First-principles data

Compound  Space group  System  Functional  Result
luzonite-type In$_{0.25}$Ga$_{0.75}$N  -  uniaxial ε_[110] = +2%, ε$_{⊥}$ = 0  SevenNet-0 (machine-learned potential)  energy relative to the unstrained cell 4.293 meV/atom; uniaxial stress, positive in tension 5.302 GPa
Cu$_{4}$YMg  F-43m  -  DFT (PBEsol)  electron-phonon coupling constant λ 0.245; electrons' mean free path at 300 K 9.998 nm